gallium(III) antimonide-I was studied in PBEsol, where its formation energy from the elements equals -0.12 eV per atom. In the lab, it shows a formation enthalpy of -43.9 kJ/mol (298 K).